r²SCAN gives hexagonal molybdenum disilicide a bulk modulus K of 222 GPa. When MoSi2 (tetragonal, I4/mmm) is measured, the bulk modulus is 191.8 GPa (about 95% dense, 5.991 g/cc).
r²SCAN predicts that cubic Nb3Tc in Fm-3m has a bulk modulus K of 215 GPa.